Simulation summary

| formula | symmetry | system | theory | size of cubic forces relative to harmonic forces in per cent for classical thermal motion | % of heat-carrying phonon scattering from 4ph processes | percentage of lattice thermal conductivity from wave-like tunnelling |
|---|---|---|---|---|---|---|
| ZrGe$_{2}$ | #63 | absolute temperature 300 K | r2SCAN meta-GGA | 15 | 9 | 1 |